formula, symmetry, method, calculated smallest direct gap [eV]
Cs2CaH4, I4/mmm, HSE06, 4.110
MgCdSSe, P63mc, LDA, 1.168
Na2Au2Se3S, Amm2, r²SCAN, 1.003
NaLaTiO4, P4/nmm, WC, 2.682